Simulation summary

Sr2RhCu3Sn4 [P-4m2, No. 115] by r2SCAN meta-GGA -> unscreened Drude plasma frequency ħω_p 4.90 eV, minimum Drude plasma frequency over polarization directions 2.16 eV, lowest plasmon excitation energy 12.35 eV, Q_LSP (−ε′/ε″) at 633 nm 0.84, solar absorptance αs (opaque) 36 %, fraction of daylight transmitted by a 10-nm-thick film 43 %
YBi2WO8 [Cmmm, No. 65] by r2SCAN meta-GGA -> unscreened Drude plasma frequency ħω_p 1.68 eV, minimum Drude plasma frequency over polarization directions 1.47 eV, lowest plasmon excitation energy 0.93 eV, extent of the optically clear region above the plasmon energy 1.05 eV, solar absorptance αs (opaque) 78 %, fraction of daylight transmitted by a 10-nm-thick film 68 %
Sc2FeCu [Fm-3m, No. 225] by r2SCAN meta-GGA -> unscreened Drude plasma frequency ħω_p 3.75 eV, lowest plasmon excitation energy 13.25 eV, Q_LSP (−ε′/ε″) at 633 nm 0.56, solar absorptance αs (opaque) 41 %, fraction of daylight transmitted by a 10-nm-thick film 35 %, mean imaginary dielectric constant ε₂ due to interband transitions at wavelengths of 800 to 2500 nm 37
CePa8 [I4/mmm, No. 139] by r2SCAN meta-GGA -> unscreened Drude plasma frequency ħω_p 7.12 eV, lowest plasmon excitation energy 13.31 eV, Q_LSP (−ε′/ε″) at 633 nm 0.41, solar absorptance αs (opaque) 25 %, fraction of daylight transmitted by a 10-nm-thick film 9 %, spectral width of the hyperbolic regime 0.00 eV
NiPt2Cu [R-3m, No. 166] by r2SCAN meta-GGA -> unscreened Drude plasma frequency ħω_p 7.07 eV, minimum Drude plasma frequency over polarization directions 5.21 eV, Q_LSP (−ε′/ε″) at 633 nm 0.66, solar absorptance αs (opaque) 27 %, fraction of daylight transmitted by a 10-nm-thick film 22 %, spectral width of the hyperbolic regime 0.00 eV
Ni7Cu [Fm-3m, No. 225] by r2SCAN meta-GGA -> unscreened Drude plasma frequency ħω_p 6.71 eV, lowest plasmon excitation energy 5.00 eV, Q_LSP (−ε′/ε″) at 633 nm 0.62, solar absorptance αs (opaque) 27 %, fraction of daylight transmitted by a 10-nm-thick film 21 %, mean imaginary dielectric constant ε₂ due to interband transitions at wavelengths of 800 to 2500 nm 32
Sr3Pt2Bi4 [C2/m, No. 12] by r2SCAN+rVV10 -> unscreened Drude plasma frequency ħω_p 2.74 eV, minimum Drude plasma frequency over polarization directions 1.54 eV, lowest plasmon excitation energy 11.11 eV, solar absorptance αs (opaque) 49 %, fraction of daylight transmitted by a 10-nm-thick film 35 %, spectral width of the hyperbolic regime 0.00 eV
Pt12Al3Sb [P4/mmm, No. 123] by r2SCAN meta-GGA -> unscreened Drude plasma frequency ħω_p 2.38 eV, minimum Drude plasma frequency over polarization directions 1.36 eV, lowest plasmon excitation energy 19.01 eV, solar absorptance αs (opaque) 41 %, fraction of daylight transmitted by a 10-nm-thick film 11 %, spectral width of the hyperbolic regime 0.00 eV
YIr2 [P6_3/mmc, No. 194] by r2SCAN meta-GGA -> unscreened Drude plasma frequency ħω_p 1.79 eV, minimum Drude plasma frequency over polarization directions 1.51 eV, lowest plasmon excitation energy 10.26 eV, Q_LSP (−ε′/ε″) at 633 nm 0.01, solar absorptance αs (opaque) 37 %, fraction of daylight transmitted by a 10-nm-thick film 15 %
Y2CrZnAs2O2 [P-4m2, No. 115] by r2SCAN meta-GGA -> unscreened Drude plasma frequency ħω_p 1.60 eV, minimum Drude plasma frequency over polarization directions 0.35 eV, lowest plasmon excitation energy 1.36 eV, extent of the optically clear region above the plasmon energy 0.00 eV, solar absorptance αs (opaque) 71 %, fraction of daylight transmitted by a 10-nm-thick film 68 %
SrNi6Ga4 [P-6m2, No. 187] by r2SCAN meta-GGA -> unscreened Drude plasma frequency ħω_p 3.48 eV, minimum Drude plasma frequency over polarization directions 3.22 eV, lowest plasmon excitation energy 14.19 eV, Q_LSP (−ε′/ε″) at 633 nm 0.32, solar absorptance αs (opaque) 40 %, fraction of daylight transmitted by a 10-nm-thick film 28 %
Ca3PtGa3Si2 [P-62m, No. 189] by r2SCAN meta-GGA -> unscreened Drude plasma frequency ħω_p 3.42 eV, minimum Drude plasma frequency over polarization directions 2.88 eV, lowest plasmon excitation energy 13.94 eV, solar absorptance αs (opaque) 47 %, fraction of daylight transmitted by a 10-nm-thick film 19 %, spectral width of the hyperbolic regime 0.00 eV
SrNb6Sn6 [P6/mmm, No. 191] by r2SCAN meta-GGA -> unscreened Drude plasma frequency ħω_p 2.67 eV, minimum Drude plasma frequency over polarization directions 1.85 eV, lowest plasmon excitation energy 16.62 eV, solar absorptance αs (opaque) 46 %, fraction of daylight transmitted by a 10-nm-thick film 27 %, spectral width of the hyperbolic regime 0.00 eV
Fe3Ni2 [Immm, No. 71] by r2SCAN meta-GGA -> unscreened Drude plasma frequency ħω_p 6.58 eV, minimum Drude plasma frequency over polarization directions 6.41 eV, lowest plasmon excitation energy 12.07 eV, Q_LSP (−ε′/ε″) at 633 nm 0.16, solar absorptance αs (opaque) 35 %, fraction of daylight transmitted by a 10-nm-thick film 20 %
IrPd3Pt12 [P4/mmm] by r2SCAN meta-GGA -> unscreened Drude plasma frequency ħω_p 5.21 eV, minimum Drude plasma frequency over polarization directions 4.43 eV, Q_LSP (−ε′/ε″) at 633 nm 1.2, solar absorptance αs (opaque) 19 %, fraction of daylight transmitted by a 10-nm-thick film 17 %, spectral width of the hyperbolic regime 0.00 eV
SrPd4Sn6 [I-42m] by r2SCAN meta-GGA -> unscreened Drude plasma frequency ħω_p 3.53 eV, lowest plasmon excitation energy 13.11 eV, Q_LSP (−ε′/ε″) at 633 nm 0.30, solar absorptance αs (opaque) 36 %, fraction of daylight transmitted by a 10-nm-thick film 21 %, spectral width of the hyperbolic regime 0.00 eV